First-principles data

compound; space group; system; functional; remark; result
HfO2; Pca21; Si on Hf's site next to interstitial O, charge +1, spin 1/2, about C1 symmetry; HSE; the electron may be partly the host's own; "total spin population on the Hf atoms 0.01 electrons; total spin population on the O atoms 1.00 electrons; total spin population on the Si atoms -0.01 electrons"
SiO₂(101) (α-cristobalite, 4.9 single silanols/nm²); -; "loss peak (mostly the O-H stretch of weakly hydrogen-bonded OH bonded to Si; the lower in wavenumber of 2 such) in the infrared difference spectrum (after less before, reacting groups only, field normal to the surface, 20 cm-1 line width) of the step O-H* + GaMe3 → O-GaMe2* + CH4, A_cell = 1.6 nm²"; r2SCAN+rVV10; "such values missed their lab check in r2SCAN+rVV10; the product may have lower forms"; wave number (harmonic) 3697 cm⁻¹
calcium fluoride (CaF₂); Fm3̄m, No. 225; Na–vacancy defect pair (Na_Ca–V_F), most stable geometry for each charge state; HSE; not checked against measurements; "relaxation volume in charge state 0 0.0 Å^3; slope of the defect formation energy versus biaxial strain in the (001) plane (tensile positive) for charge state 0 0 meV/%; dE_f/dε for uniaxial stress ∥ [110] (ε > 0 in tension, q = 0, min. over orientations) -3 meV/%; strain derivative of the defect formation energy for uniaxial stress along [110] (tensile strain positive), charge state 0, maximum over defect orientations 3 meV/%"
hydroxylated α-Al2O3(0001), with 15.3 bridging OH per nm²; -; "reaction O-Zr(NMe2)3* + H2O → O-Zr(NMe2)2(OH)* + HNMe2 (co-reactant's ligand exchange; following O-H* + Zr(NMe2)4 → O-Zr(NMe2)3* + HNMe2; the grafted Zr is bonded to one O and two OH of the surface), 1.37 nm² cell"; transition-state theory on rev-vdW-DF2//r2SCAN+rVV10; "r2SCAN+rVV10 missed its lab check on barriers; a lower path may exist"; "lg(k/s⁻¹) from an intermediate at 100 °C 5.9; lg(k/s⁻¹) from an intermediate at 200 °C 7.1; lg(k/s⁻¹) from an intermediate at 300 °C 7.9; lg(k/s⁻¹) from an intermediate at 400 °C 8.5"